Calculated properties

## amorphous indium gallium zinc oxide with an atomic ratio of In:Ga:Zn = 3:2:1, 24 Ga atoms, defect-free quenched configuration #3
r2SCAN results
remark: not checked against measurements; a learned potential made the glass
standard deviation of per-atom Ga 1s binding-energy shifts in the initial-state approximation: 0.18 eV
initial-state min(EB) − ⟨EB⟩ for Ga 1s: -0.48 eV
max. initial-state Ga 1s BE shift (vs. the mean of these Ga atoms): 0.34 eV